First-principles data

When tantalum-doped 2H-MoS2 (P63/mmc) at a doping level of 5.8×10²⁰ atoms/cm³ (3.12% Mo-site substitution) (bulk layered crystal, periodic array of neutral dopants, at the undoped r2SCAN+rVV10 lattice, no spin-orbit coupling) is calculated with TASK on r2SCAN+rVV10 geometries (remark: not checked against measurements), the energy of the conduction valley at K relative to the valley between Γ and K (undoped host) is -0.072 eV and the change on doping in the energy of the conduction valley at K relative to the valley between Γ and K is 0.014 eV.